At the r²SCAN+rVV10 level, ordered ZnTe₀.₂₅Se₀.₇₅ (I4̄2m, no. 121) shows a net moment of 0.00 μB/atom.